With r²SCAN, we obtain for Ba3Pd4Sn2 (No. 12) a states at the Fermi level of 0.62 per eV per atom.

Calculations on AsCuSe3Tl (No. 11) with r2SCAN+rVV10 yield a states at the Fermi level of 0.40 per eV per atom.

Calculations on Cl12Np2Rb5 (No. 2) with r2SCAN+U yield a states at the Fermi level of 0.45 per eV per atom.

Calculations on LaMg4Zn8 (I4/mmm) with r²SCAN yield a states at the Fermi level of 0.23 per eV per atom.